Calculations on gaseous GeMe3(iPr) (name: isopropyltrimethylgermane) with r2SCAN-D4//ωB97X-D3(BJ) (remark: not checked against measurements) yield a vertical ionization energy of 8.87 eV and an adiabatic ionization energy of 7.91 eV. With r2SCAN on r2SCAN+rVV10 geometries, we obtain for a free-standing ZrO2 slab (parent phase: tetragonal P42/nmc, orientation: (100), cation layers: 6) (indexed on a 3.6 × 3.6 × 5.2 Å cell, bare) (remark: not checked against measurements; the film left that phase as it relaxed, and what it became depends on the search) an excess energy per surface area (mean of both faces, relative to the crystal) of 1.268 J/m², an energy relative to the bulk monoclinic (P21/c) phase of 573.4 meV per cation and a magnitude of the difference between its faces' vacuum levels of 0.00 eV. Calculations on the reaction TaCl* → Ta* + Cl* on N-terminated ε-TaN(10-11) with r2SCAN+rVV10//rev-vdW-DF2 (remark: this method puts whole depositions too far uphill) yield a reaction energy (each species adsorbed separately) of 0.55 eV. Calculations on the gas-phase dissociative ionization e⁻ + GaF3(NCMe) → GaF3 + MeCN⁺ + 2 e⁻ (NCMe: acetonitrile) with PBE0-D3(BJ)//ωB97X-D3(BJ) (remark: not checked against measurements) yield a thermochemical threshold energy at 0 K of 12.95 eV. Calculations on a two-atom system of uncharged B and Nb in free space (lowest electronic state found, relative to the separate atoms) with scalar-relativistic PBE0 (remark: not checked against measurements) yield an interaction energy (0.4 Å apart) of 856.3 eV, an interaction energy (0.45 Å apart) of 618.8 eV, an interaction energy (0.5 Å apart) of 458.3 eV, an interaction energy (0.6 Å apart) of 266.3 eV, an interaction energy (0.7 Å apart) of 160.1 eV and an interaction energy (0.8 Å apart) of 95.85 eV. With HSE06-D3//r2SCAN+rVV10, we obtain for MoOCl4 adsorbed on dried amorphous SiO2, with strained, exposed Si and 1.4 free OH per nm² (coverage 0.69 per nm², intact) (remark: the same calculation in r2SCAN+rVV10 missed its lab check; one small patch, and a learned potential made the glass; the surface is metastable, as it has a lower form; at best metastable, as a reacted form is lower in r2SCAN+rVV10) an adsorption energy (negative if bound) of -0.93 eV. Calculations on an isolated pair of neutral Mo and Bi atoms (lowest electronic state found, relative to the separate atoms) with scalar-relativistic LDA (remark: not checked against measurements) yield an interaction energy (0.4 Å apart) of 7904.6 eV, an interaction energy (0.45 Å apart) of 5526.9 eV, an interaction energy (0.5 Å apart) of 3973.5 eV, an interaction energy (0.6 Å apart) of 2204.7 eV, an interaction energy (0.7 Å apart) of 1285.1 eV and an interaction energy (0.8 Å apart) of 764.0 eV. With RPBE//rev-vdW-DF2, we obtain for the surface step MoO2Cl2* + Si* → MoO2Cl* + SiCl* on the (111) face of molybdenum (remark: the top lies below the separated reactants or products) an activation barrier from the separately adsorbed reactants of 0.27 eV. With rev-vdW-DF2, we obtain for Ti(N(CH3)2)Cp(NH) adsorbed on N/Ti-terminated TiN(100) a longest C-C bond length within the adsorbate of 1.43 Å. With r2SCAN meta-GGA, we obtain for a Ga atom (neighbours O at 1.86, 1.86 and 1.89 Å; H at 1.57 Å; nearest metal In at 2.97 Å; 1.57 Å from the defect) at an O vacancy holding one H (charge +1; as H on metal; the missing O was bonded to 2 In and 1 Ga; nearest metals Ga at 1.7 Å, In at 2.1 Å, Zn at 3.3 Å, In at 3.4 Å and In at 3.6 Å) in amorphous InGaZnO4 of low density (4.75 g/cm³) (remark: not checked against measurements; a learned potential made the glass; includes a lasting rearrangement of the glass; without the cell's charged background, about 0.2 eV higher per unit of positive charge; with the core hole its sign may differ) an initial-state Ga 1s binding-energy shift (relative to its element's mean in the defect-free film) of 0.01 eV and an initial-state Ga 1s binding-energy shift (relative to the same atom without the defect) of 0.25 eV. With RPBE, we obtain for an ordered alloy with Sc on 1 of 4 Al sites in AlN in P63mc (wurtzite structure, neutral Al3ScN4 cell of symmetry P3m1, Sc fills whole (0001) planes, in shear on (10-10) along [-12-10], other stresses relaxed) a true shear stress (at 1.4% shear strain) of 1.36 GPa, a true shear stress (at 3.5% shear strain) of 3.37 GPa, a true shear stress (at 7% shear strain) of 6.50 GPa, a true shear stress (at 10.5% shear strain) of 9.15 GPa, a true shear stress (at 14% shear strain) of 11.2 GPa and a true shear stress (at 17.5% shear strain) of 12.5 GPa. Calculations on a Ga atom (bonded to 4 O at 1.79 to 1.88 Å) in amorphous In-Ga-Zn oxide (In:Ga:Zn = 1:3:2) (defect-free, quenched sample 3) with LAK on r2SCAN geometries (remark: such values missed their lab check; a learned potential made the glass; the sign means little, as η is near 1) yield a quadrupole coupling C_Q of ⁷¹Ga of -16.0 MHz. With HSE06 on r2SCAN geometries, we obtain for an In atom (bonded to 6 O; 2.69 Å from the defect) at interstitial H (charge +1; as a hydroxyl; nearest metals Zn at 2.4 Å, Zn at 2.4 Å, In at 2.7 Å, In at 3.4 Å and Ga at 3.5 Å) in amorphous mixed oxide of indium, gallium and zinc in the atomic proportions 2:2:1 (remark: such values missed their lab check, which had only other elements; a learned potential made the glass; the sign means little, as η is near 1) a quadrupole coupling C_Q of ¹¹⁵In of -139 MHz. Calculations on the gas-phase dissociative electron attachment e⁻ + GeHMe2 → GeHMe + CH3⁻ with CCSD(T)//ωB97X-D3(BJ) (remark: not checked against measurements) yield a thermochemical threshold energy at 0 K of 2.06 eV. With HSE06 hybrid DFT, we obtain for the C(O)–F(O) pair in monoclinic HfO2 (charge 0, spin 1/2, on the O site with 4 Hf at a mean 2.20 Å and the O site with 3 Hf at a mean 2.08 Å, about C1 symmetry, nucleus: Hf with 6 O at 2.06 to 2.25 Å and 1 C at 2.24 Å, 2.24 Å from the atom with the most spin) (remark: this charge is never the stable one) a net spin on the atom (in its Voronoi cell) of 0.033 electrons, a net s spin on the atom (in its PAW sphere) of 0.001 electrons, a net p spin on the atom (in its PAW sphere) of 0.004 electrons and a net d spin on the atom (in its PAW sphere) of 0.023 electrons. Calculations on a Ga atom (bonded to 4 O; 3.73 Å from the defect) at an O vacancy holding two H (charge 0; as two H on metals; the missing O was bonded to 1 Ga and 3 Zn; nearest metals Zn at 2.0 Å, Zn at 2.1 Å, Ga at 2.6 Å, Zn at 2.8 Å and Zn at 3.3 Å) in amorphous mixed oxide of indium, gallium and zinc in the atomic proportions 1:3:6 with LAK on r2SCAN geometries (remark: such values missed their lab check; a learned potential made the glass) yield a quadrupole coupling C_Q of ⁷¹Ga of 8.9 MHz. Calculations on dissociative electron attachment to gas-phase ZnF(OH) forming OH⁻ and ZnF with B2GP-PLYP-D3(BJ)//ωB97X-D3(BJ) (remark: not checked against measurements) yield a thermochemical threshold energy at 0 K of 2.36 eV. With r2SCAN meta-GGA, we obtain for fcc Rh Σ9 (221)[1-10] symmetrical tilt grain boundary with Co impurity (one solute atom per 0.87 nm²) (remark: this method missed its lab check) a segregation energy from a substitutional site in bulk Rh (negative if bound) (most stable site) of -0.09 eV. Calculations on a Zn atom (bonded to 4 O at 1.94 to 2.03 Å) in amorphous mixed oxide of indium, gallium and zinc in the atomic proportions 1:1:4 (defect-free, quenched sample 3) with HSE06 on r2SCAN geometries (remark: such values missed their lab check; a learned potential made the glass) yield a quadrupole coupling C_Q of ⁶⁷Zn of -15.9 MHz. Calculations on the aqueous cleavage of the Ge-F bond of [GeF5-F]²⁻ by water (helped by HF) (3 further explicit waters, etchant at 1 mol/L, dissociative path) with r2SCAN-D4/SMD//B3LYP-D4 (remark: this method missed its lab check; continuum solvation is poor at so high a charge) yield a Gibbs energy barrier at 25 °C (largest rise from the reactants or any minimum reached first) of 76.9 kJ/mol and a log10 of the Eyring rate per bond in s⁻¹ (25 °C, 1 mol/L of etchant) of -0.7. Calculations on Si substituting for Ni at the (011) twin boundary in MnP-type NiSi (1.51 solute atoms per nm²) with r2SCAN meta-GGA (remark: not checked against measurements) yield a segregation energy from the same sort of site in bulk NiSi (negative if bound) (most stable site) of -0.37 eV. Calculations on dissociative electron attachment to gas-phase RuO(OH) producing RuO⁻ and OH with PBE0-D3(BJ)//ωB97X-D3(BJ) (remark: not checked against measurements; a ground state's spin is unsure) yield a thermochemical threshold energy at 0 K of 2.36 eV. Calculations on the Ge(Ga)–H(i) pair in β-Ga2O3 in C2/m (charge 0, at a 4-fold site of Ga, C1 symmetry, local vibrational mode: the 2nd highest of 3, mainly a stretch of Ga-H) with r2SCAN meta-GGA yield a harmonic wavenumber of 1384 cm-1 and a harmonic wavenumber (D in place of the defect's H) of 1010 cm-1. Calculations on LuAgSn intermetallic in P63mc (r2SCAN structure) with r2SCAN + Boltzmann transport with a constant mean free path (remark: this method missed its lab check; the mean Hall coefficient's sign depends on the scattering that is assumed; the bands' parts of the mean Hall coefficient nearly cancel, so unequal scattering could change even its sign; so anisotropic that a polycrystal's value can lie far from the mean) yield an ordinary weak-field Hall coefficient at 295 K (negative if electron-like) (field along a) of -19.5 ×10⁻¹⁰ m³/C, an ordinary weak-field Hall coefficient at 295 K (negative if electron-like) (field along c) of 0.848 ×10⁻¹⁰ m³/C and an ordinary weak-field Hall coefficient at 295 K (negative if electron-like) (averaged over directions) of -12.7 ×10⁻¹⁰ m³/C. Calculations on an In atom (bonded to 5 O; 2.87 Å from the defect) at interstitial H (charge -1; as H on metal; nearest metals Ga at 1.6 Å, Ga at 2.5 Å, Ga at 2.5 Å, In at 2.9 Å and Ga at 3.2 Å) in amorphous In-Ga mixed oxide with a molar In-to-Ga ratio of 1:1 with r2SCAN meta-GGA (remark: such values missed their lab check, which had only other elements; a learned potential made the glass; usually not the lowest form at this charge) yield a quadrupole coupling C_Q of ¹¹⁵In of -151 MHz and a field-gradient asymmetry η of 0.82. With LC-ωPBE-D3(BJ)/SMD//B3LYP-D4, we obtain for the water-only wet etch step on an oxidized Ge nitride surface (cluster Ge(OH)3-NHGe(OH)3, Ge-N bond hydrolyzed) (3 further explicit waters, in pure water, associative path) (remark: this method missed its lab check) a Gibbs energy of the reactant complex relative to the separated reactants (25 °C) of 9.0 kJ/mol, a Gibbs energy of the first transition state relative to the separated reactants (Ge-O forms, 25 °C) of 67.3 kJ/mol, a Gibbs energy of the first intermediate relative to the separated reactants (adduct, 25 °C) of 55.6 kJ/mol, a Gibbs energy of the second transition state relative to the separated reactants (2 H transfers, 25 °C) of 56.2 kJ/mol, a Gibbs energy of the second intermediate relative to the separated reactants (adduct, 25 °C) of 6.3 kJ/mol and a Gibbs energy of the third transition state relative to the separated reactants (Ge-N breaks, 25 °C) of 23.4 kJ/mol. Calculations on one Ru atom on free-standing monolayer 1H-MoSe2 with two neighbouring empty Se columns with RPBE on r2SCAN+rVV10 geometries (remark: the same calculation in r2SCAN+rVV10 missed its lab check) yield a binding energy (at its deepest site, against the free atom, positive if bound) of 5.09 eV, an energy relative to the free atom (at the transition state for passing through) of -3.94 eV, an energy relative to an adatom on the pristine sheet (at its deepest site) of -3.18 eV and an energy relative to an adatom on the pristine sheet (at the transition state for passing through) of -2.04 eV. Calculations on the band of the bend of OH bonded to two Al (the 3rd highest in wavenumber of 5 such; 4 modes per cell) at the reacting site after the step O-H* + MoCl5 → O-MoCl4* + HCl on hydroxylated α-Al2O3(0001) surface with 15.3 bridging OH groups per nm² (1.4 nm² cell) with r2SCAN+rVV10 (remark: not checked against measurements; the product may have lower forms) yield an infrared intensity (per cell, field normal to the surface) of 81 km/mol. Calculations on a Si dangling bond (backed by two Si and one O) near the interface of SiO2 on Si0.75Ge0.25(001) strained to Si (0.7 Å into the Si0.75Ge0.25 from interface 2, total charge +1, reaction: among the atoms of Si-H + H on an anion, a step that breaks O-H and forms H-H) with HSE06 hybrid DFT (remark: one path at one site in one model; a more direct path may be much lower; the H2 is bound to the site; this method missed its lab check) yield an energy of the transition state relative to the neutral dangling bond alone, H2 in the gas and a hole at the valence edge of Si0.75Ge0.25 of 0.20 eV. Calculations on the reaction C=C + HF → C(F)-CH of one molecule with one C=C bond in hydrogenated a-C containing 36 atom % H (C96H54 supercell) (at one 1.35 Å bond picked for a low transition state, with the attacked C bonded to 3 C, and the double bond's other C to 3 C at angles of 109° and 115° to the bond) with transition-state theory on r2SCAN+rVV10 (remark: not checked against measurements; the glass is a bond-switching model; may be several orders of magnitude too high; no tunnelling or back reaction) yield a log10 of the rate constant in s⁻¹ (once the molecule is beside the bond, 25 °C) of -5.1 and a log10 of the rate per bond in s⁻¹ (in equilibrium with the gas at 1 bar, 25 °C) of -5.4. With harmonic transition-state theory on RPBE//rev-vdW-DF2, we obtain for CH3OH* → CH2OH* + H* on Ir(111) precovered with 3.9 F/nm² (1.03 nm² cell) (remark: any barrier to entering the layer is left out) a log10 of the reaction probability per collision from the gas (300 °C, if the layer doesn't block it) of -6.9. With ωB97M-V/SMD//B3LYP-D4 with 12 explicit outer waters, we obtain for [Sr(H3SiO4)(H2O)6]⁺ in aqueous solution (dodecahedral, singlet, ligand bound by 1 O and 1 OH, protonated at O ×2 and coordinated O; ligand, in any protonation state: silicate) a total intrinsic atomic orbital charge on the outer waters of 0.43 e.